{"compound": "TiPd2Zn3", "space_group": "P4mm", "system": "(110) facet, 9.0 Å slab", "method": "HSE06 hybrid DFT", "work function Φ [eV]": 4.41}